Task: estimate the DFT-r2SCAN result for Fe9 Ge1 (C2/m).
Answer: net moment 2.29 μB per atom